Task: estimate the DFT-r2SCAN result for orthorhombic AgFe4 (#69).
Answer: shear modulus of elasticity 49 GPa and Young's modulus of elasticity 132 GPa

Task: estimate the r²SCAN+rVV10 result for triclinic CsGeSe3 (#2).
Answer: shear modulus of elasticity 6 GPa and Young's modulus of elasticity 17 GPa

Q: What does DFT-r2SCAN give for tetragonal WSiO5 (#85)?
A: The shear modulus of elasticity is 55 GPa and the Young's modulus of elasticity is 120 GPa.

Q: What does DFT-r2SCAN give for orthorhombic Ni2Mn2GeSi (#26)?
A: The shear modulus of elasticity is 74 GPa and the Young's modulus of elasticity is 188 GPa.